Crystal  System  Functional  Distance from C to Ga (the 4 nearest Ga) [Å]  Stretching force constant between C and Ga (the 4 nearest Ga) [eV/Å²]
zinc-blende GaSb  C substitutional on Sb, charge state -1  r2SCAN meta-GGA  2.08  5.9